* Er2SiO4Se in Pbcm: r²SCAN highest phonon frequency ω_max 1015 1/cm, zone-center wavenumber ν_LO of the highest longitudinal mode 1007 1/cm, average phonon frequency 370 1/cm, Debye temperature Θ_D based on the mean phonon frequency ⟨ω⟩ 709 K, maximum phonon gap width Δω_max 236 1/cm, vibrational energy at 0 K 68.8 meV atom⁻¹
* β-Ba3YB3O9, conduction electrons: r2SCAN + SOC Seebeck coefficient at 300 K and a carrier concentration of 1e+18 cm⁻³ -618 μV/K, Seebeck coefficient at 300 K and a carrier concentration of 1e+19 cm⁻³ -420 μV/K, Seebeck coefficient at 300 K and a carrier concentration of 1e+20 cm⁻³ -229 μV/K, Seebeck coefficient at 300 K and a carrier concentration of 1e+21 cm⁻³ -75 μV/K
* Ca2Pd3O8 in R-3m: r²SCAN average LO phonon energy 64 meV
* tetragonal YbHCl in P4/nmm: r²SCAN average on-site force constant of Yb 95 N/m, average on-site force constant of H 57 N/m, average on-site force constant of Cl 67 N/m
* monoclinic OsPr2NaO6 in P21/c, at 300 K: r²SCAN κ_L along a 3.8 W/mK, lattice thermal conductivity along the b axis 3.9 W/mK, lattice part of the thermal conductivity along c 3.3 W/mK
* Mg2Cr3TiS8 in R-3m, at 300 K: r²SCAN cutoff frequency for 50% of the phonon heat transport in 100 nm grains 79 1/cm, cutoff frequency for 90% of the phonon heat transport in 100 nm grains 209 1/cm
* Sn3SeS2 in P-3m1, electrons: r2SCAN + SOC (remark: The undoped crystal's own electrons and holes change the coefficient by 10 μV/K or more up to 10¹⁸ per cm³ at 300 K, up to 10¹⁹ at 600 K and up to 10²⁰ at 900 K, and the second set's often at heavier doping and lower temperature too. Those values hang on the gap, and on giving electrons and holes the same relaxation time. r2SCAN usually makes a gap too narrow. HSE06 gives these bands a gap of 0.17 eV) Seebeck coefficient at 600 K and a carrier concentration of 1e+18 cm⁻³ -43 μV/K, Seebeck coefficient at 600 K and a carrier concentration of 1e+19 cm⁻³ -107 μV/K, Seebeck coefficient at 600 K and a carrier concentration of 1e+20 cm⁻³ -157 μV/K, Seebeck coefficient at 600 K and a carrier concentration of 1e+21 cm⁻³ -54 μV/K
* monoclinic Ag2TeSeS2 in Cc: r2SCAN and r2SCAN+rVV10 RI for light linearly polarised in the direction θ = 4° (from z), φ = 180° (from x) 2.984, RI for light linearly polarised in the direction θ = 86° (from z), φ = 0° (from x) 3.191, refractive index n_b (E ∥ b) 3.192